Simulation summary

We ran r2SCAN with HSE06 band edges on nickel at the tantalum position in natrotantite (Ta4Na2O11) (at (0.36, 0, 0.25) on a 18e lattice site) (remark: further charges may be stable) and found that its trap level Et − Ev (−1/−2) is 2.13 eV, its trap depth Ec − Et (−1/−2) is 2.88 eV, its trap level Et − Ev (−2/−3) is 2.48 eV and its trap depth Ec − Et (−2/−3) is 2.53 eV.

When chlorine at the oxygen position in Ca2Pt3O8 (calcium platinum oxide) (R-3m) (6c position, (x, y, z) = (0, 0, 0.1), μi fixed by equilibrium with the crystal's decomposition products) is calculated with r2SCAN with HSE06 band edges (remark: further charges may be stable), the energy of formation for net charge +1 with the electron chemical potential at the VBM is 1.20 eV, the energy of formation for net charge 0 with the electron chemical potential at the VBM is 2.28 eV and the energy of formation for net charge -1 with the electron chemical potential at the VBM is 4.05 eV.

We ran HSE on ZrGe2F8 (C2/m) and found that its calculated single-layer band gap is 5.98 eV.

When the (010) surface of SrAg2NiF6 (strontium silver nickel fluoride) (P21/c) (outermost layer F, subsurface F and AgF) is calculated with r2SCAN+U, the surface energy σ is 0.55 J/m^2.

When an ordered CuGa0.5Al0.5SeS(11-1) slab (C2) (outermost layer Cu, subsurface Se and, on the other side, outermost layer S, subsurface Al) is calculated with r²SCAN, the average surface energy is 0.52 J/m^2 and the isotropic part of the mean tensile surface stress is 0.0 N/m.

We ran HSE on interstitial H in Sr5P8 (C2/m) and found that its trap level Et − Ev (+1/−1) is 1.24 eV and its trap depth Ec − Et (+1/−1) is 0.63 eV.

We ran r²SCAN on a dilute Pt solute in hcp Ru (P63/mmc) (remark: it replaces Ru) and found that its dissolution energy from the elemental solute is 0.00 eV, its dissolution enthalpy under solute-saturated conditions is 0.07 eV, its misfit volume ΔV is 1.6 Å³ per solute atom and its vacancy–solute binding energy at the most strongly binding neighbor site is 0.25 eV.

When nitrogen at the oxygen position in TiSn3O8 (titanium tin oxide) (Immm) (Wyck. 4h, x/a = 0, y/b = 0.2, z/c = 0.5) is calculated with HSE, the E_ZPL (hole capture, initial charge -1) is 2.24 eV, the relaxation energy E_rel (hole capture, initial charge -1) is 1.08 eV, the avg. phonon energy (h⁺ capture at q = -1) is 58 meV, the lower bound on the electron–phonon coupling strength (Huang–Rhys S) for hole capture at defect charge -1 is 18.7, the classical barrier height Eb for nonradiative h⁺ capture at q = -1 is 0.31 eV and the vertical emission energy for radiative hole capture by the -1 state is 1.16 eV.

We ran r2SCAN+rVV10 on Rb2Hg3S4 (rubidium mercury sulfide) (Ibam) and found that its convex hull distance ΔE_hull is 0.0 meV per atom, its atomization energy per atom is 2.51 eV atom⁻¹, its mass per unit volume is 6.10 g/cm³ and its spin-orbit-corrected formation energy per atom is -0.721 eV atom⁻¹.

We ran r2SCAN with HSE06 band edges on hydrogen at an interstitial site in MgZn2S3 (magnesium zinc sulfide) (Imm2) and found that its trap level Et − Ev (+1/−1) is 2.12 eV and its trap depth Ec − Et (+1/−1) is 1.58 eV.

When a dilute P impurity in CrGe (chromium germanide) (P213) is calculated with r²SCAN (remark: it replaces Ge; with a chemical potential of 0.0 eV for the replaced atom), the dissolution energy from the elemental solute is -0.58 eV.

We ran r2SCAN+rVV10 on ordered Hg0.5Cd0.5Te (P-4m2) and found that its ΔHf is -0.33 eV atom⁻¹.

When a CoCu2Sr2O2S2(103) slab (I4/mmm) (outermost layer half a layer of OS2, subsurface Cu, from the bulk band edges) is calculated with r²SCAN, the IP is 4.35 eV.

We ran HSE on a complex of hydrogen at an interstitial site and carbon at the aluminum position in corundum (Al2O3) and found that its E_bind for (C_Al–H_i)^{0} formed from C_Al^{-1} + H_i^{+1} (positive = bound) is 4.07 eV.

When an ordered AgIn0.5Ga0.5Te2(101) slab (I-4) (outermost layer Te, subsurface In, from the bulk band edges) is calculated with HSE, the IP is 5.43 eV.

When a neutral vacancy on the selenium sublattice in CuBSeS (Cc) (Se-rich regime) is calculated with r²SCAN (remark: ends as Cu on Se's site beside a vacancy of Cu), the ΔEf without atomic relaxation is 4.21 eV and the change in net magnetic moment is 0.0 Bohr magnetons.

When a La2CP(010) slab (P1) (outermost layer P, subsurface 2 La and CP) is calculated with r²SCAN, the WF is 2.82 eV.

When HfZr2Se6 (hafnium zirconium selenide) (P-31m) is calculated with r2SCAN+rVV10, the ΔHf is -1.56 eV atom⁻¹.

When 2H-SnS2 is calculated with r2SCAN+rVV10 with HSE06 band edges, the p-type pinning level above the valence band edge is 0.78 eV and the depth of the n-type pinning level below EC is -0.83 eV.

We ran HSE on Li vacancy in Li2CdSnS4 (Pmn21) (remark: further charges may be stable) and found that its trap level Et − Ev (+3/+1) is 0.41 eV, its trap depth Ec − Et (+3/+1) is 2.66 eV, its trap level Et − Ev (+1/−1) is 0.65 eV and its trap depth Ec − Et (+1/−1) is 2.42 eV.

When the (112) surface of Y2Ni3RhGa4 intermetallic (P-4m2) (outermost layer NiGa, subsurface Y2NiRhGa2) is calculated with r²SCAN, the WF is 4.12 eV.

We ran r²SCAN on the Ag–Al antisite pair in chalcopyrite AlAgS2 (charge: 0) and found that its antisite pair formation energy (nearby sites) is 2.16 eV.

We ran HSE on a complex of zirconium at the gallium position and zinc at the gallium position in beta-Ga2O3 (C2/m) and found that its magnetic moment (q = +1) is 1 Bohr magnetons and its magnetic moment (q = 0) is 0 Bohr magnetons.

We ran r²SCAN on the Cd–Mg antisite pair in MgCd2O3 (magnesium cadmium oxide) (Cmc21) (charge: 0) and found that its antisite pair formation energy (nearby sites) is 0.27 eV.